SrGaAlS4 (strontium gallium aluminum sulfide) [P4/nbm, no. 125] by r²SCAN => formation enthalpy -1.5 eV/atom
HfZr3 [P63/mmc], (10-10) surface by RPA, on RPBE's structures => E_ads^RPA(CO) -2.94 eV
SrCaZr7O16 (strontium calcium zirconium oxide) [R3, no. 146] by r²SCAN0 => calculated minimum direct energy gap 7.01 eV, ρ 5.47 g/cc, formation energy ΔEcp relative to the most competing phases 1 meV atom⁻¹
TiTaMo intermetallic [C2/m, no. 12], (001) face by r²SCAN => workfunction 3.6 eV
UWSi (uranium tungsten silicide) [Pnma, no. 62] by r²SCAN => calculated energy gap 0.0 eV
Rb2SnSi3O9 [P63/m] by r²SCAN+rVV10 => shear modulus of elasticity 50 GPa, elastic modulus 125 GPa
Pt17WO36 [P-3m1] by optB86b-vdW => formation enthalpy -0.6 eV/atom
ZrMo2O8 (zirconium molybdenum oxide) [P-3m1, no. 164] by r²SCAN => net spin moment 0.0 μB per atom